DFT results

Compound; Space group; Method; Bulk modulus K [GPa]
Co2PtAl2; I4/mmm; SevenNet-l3i5 (machine-learned potential); 190
ZrGe; Fm-3m; optB86b-vdW; 115
Hg2InVAs4; I-4; PET-OMAD-S (machine-learned potential); 61
YCd4BiO4; P4/mmm; PET-OMat-S (machine-learned potential); 67